[rev-vdW-DF2 on r2SCAN+rVV10 geometries] non-crystalline Ga2O3, one Ne atom, at one cell's bottleneck, in a ring of 4 Ga and 4 O atoms, centred 2.03 Å from the nearest atom of the undisturbed glass, closest contact Ne to O 2.20 Å (remark: not checked against measurements; a learned potential made the glass): permeation barrier (highest point on the lowest-barrier path through the glass, relative to the free gas) = 2.38 eV, E_a for diffusion (highest transition state on the easiest route through the glass vs. the most stable site) = 1.84 eV
[LC-ωPBE-D3(BJ)/SMD//B3LYP-D4 with no outer waters] aqueous conversion of [Ta(C2H4O2)(OH)4]⁻ (distorted octahedral, singlet, ligand bound by 2 alcohol O) to [TaO(C2H5O2)(OH)3(H2O)]⁻ (octahedral, singlet, ligand bound by 1 alcohol O, protonated at alcohol O), balanced by liquid water; ligand, in any protonation state: ethylene glycol (remark: not checked against measurements): standard-state Gibbs free energy change (25 °C) = 27.8 kJ mol⁻¹
[PBEsol ΔSCF on HSE06 geometries] film of HfO2 on SiO2-covered Si(001), Si atom (bonded to 4 O at 1.61 to 1.63 Å; 3.0 Å from the defect's centre; 1.1 Å into the amorphous SiO2 from the SiO2/HfO2 interface nearest the channel's upper face) at an O vacancy (charge 0; 0.9 Å into the amorphous SiO2 from the SiO2/HfO2 interface nearest the channel's upper face) in a stack (remark: atoms' shifts narrowly missed their lab check; one small model of the interface; includes a wider rearrangement of the stack; its carriers may lie in a trap of the stack's own; atoms move off their sites; a lower structure may be missing; the frozen core made Si's shifts 12% too large in test molecules; includes this model's interface dipole): final-state component of the Si 2p CLS (vs. defect-free Si interior average) = 2.01 eV
[rev-vdW-DF2] (benzene)(1,3-cyclohexadiene)ruthenium adsorbed on bare RuAl(110), coverage 1.00 × 10¹⁴ cm⁻², molecular state (remark: partly dissociated, with a bond stretched by over 18%; at best metastable, as a reacted form is lower in r2SCAN+rVV10): shortest adsorbate Ru–surface Ru bond length = 2.38 Å
[PBEsol ΔSCF on r2SCAN+rVV10 geometries] bare Ru(0001), surface Ru atom (bonded to 9 Ru, and to Cl and Hf of the adsorbate; level with the adsorbate-free surface's top heavy atom) beside intact adsorbed HfCp2Cl2, coverage 0.99 per nm² (remark: its lab check passed, but had no case like this; partly dissociated, with a bond stretched by over 18%): Ru 3d5/2 core-level binding energy relative to E_F (calibrated against one experimental peak) = 279.82 eV, Ru 3d5/2 core-level shift with respect to the substrate line = -0.17 eV
[DD-r2SCAN] theta-Al2O3 in C2/m, vacancy of Al, on the Al site with 4 O neighbours at a mean 1.77 Å, net spin 3 μB at charge 0 and 2 μB at charge -1 (remark: the spin is unsure): acceptor ionization energy (0/1−) = 2.25 eV, acceptor level (0/1−) below E_c = 6.40 eV
[PBEsol on r2SCAN+rVV10 geometries] slab of Pca2_1 Hf0.5Zr0.5O2(111) in contact on both sides with the (111) surface of short-circuited rhodium electrodes, 6 cation planes thick, ordered alloy, fcc Rh strained to fit the film, abrupt single-domain model, polarization counted from cubic fluorite, with 1/2 O added for each outermost cation at its top interface, polarized toward the top interface (remark: not checked against measurements): through-thickness electric field in the film (positive along P, negative against it) = 3.9 MV/cm
[r2SCAN ΔSCF on r2SCAN+rVV10 geometries] bare m-HfO2(-111) surface, Cl atom (in Cl2P; bonded to P, and to Hf of the surface; one of 2 alike) of reacted PCl3 (split into Cl2P (on Hf and O) and Cl (on Hf)), coverage 0.76 × 10¹⁴ cm⁻² (remark: not checked against measurements; other products may be lower): ΔBE(Cl 2p3/2) vs. Cl bonded to P in PCl3(g) = -1.47 eV, initial-state contribution to the chlorine 2p3/2 chemical shift from chlorine bonded to phosphorus in PCl3 vapour = -0.02 eV, Cl 2p3/2 BE shift due to final-state effects, referenced to Cl bound to P in PCl3 vapor = -1.45 eV
[GGA-PBEsol] AlN(10-10), with one OH on each top Al and one H on each top N, band of the antisymmetric Al-N stretch of NH bonded to three Al (one mode per cell) at the reacting site before the step O-H* + HfCl4 → O-HfCl3* + HCl, 0.9 nm² cell (remark: not checked against measurements; less sure, as it couples to atoms that were held; rough, from few k-points): infrared intensity per cell, sum of the two in-plane polarizations = 280 km/mol
[GGA-PBEsol] Sb substituting for Si at the coincidence interface of tetragonal MoSi2(110) with Ta-terminated WC-type TaN(0001), solute coverage 1 atom per 0.71 nm², 4:9 coincidence cell, 0.1° rotation, TaN strained 2.8% and 2.5% (remark: not checked against measurements; an idealized interface, with no sites tried inside the TaN): impurity segregation energy at the most favourable site with respect to a substitutional lattice site in bulk MoSi2 (negative = exothermic) = -0.27 eV
[LAK ΔSCF on r2SCAN geometries] amorphous Ga-Zn mixed oxide with a molar Ga-to-Zn ratio of 2:1, Ga atom (with a share of the trapped electrons; neighbours O at 1.86, 1.88 and 2.03 Å; nearest metal Ga at 2.72 Å; 1.51 Å from the defect) at an O vacancy (charge 0; the missing O was bonded to 2 Ga and 1 Zn; nearest metals Ga at 1.5 Å, Ga at 1.7 Å, Zn at 2.6 Å, Zn at 3.2 Å and Ga at 3.6 Å) (remark: not checked against measurements; a learned potential made the glass): ΔBE(Ga 2p) relative to the Ga mean in the defect-free film = -0.12 eV
[LAK ΔSCF on r2SCAN geometries] amorphous In-Ga-Zn-O (In:Ga:Zn = 2:1:1), In atom (with a share of the trapped electrons; neighbours O at 2.12, 2.16, 2.29 and 2.34 Å; nearest metal In at 3.02 Å; 2.07 Å from the defect) at an O vacancy holding one H (charge -1; as H on metal; the missing O was bonded to 2 In and 1 Ga; nearest metals In at 2.0 Å, In at 2.1 Å, Ga at 2.1 Å, Zn at 2.7 Å and Zn at 3.2 Å) (remark: not checked against measurements; a learned potential made the glass; it may ionize in a larger cell; metals trap two of the electrons, and in HSE06 such forms are almost never as stable as charge +1; without the cell's charged background, about 0.2 eV higher per unit of positive charge): ΔBE(In 3d) relative to the In mean in the defect-free film = -0.83 eV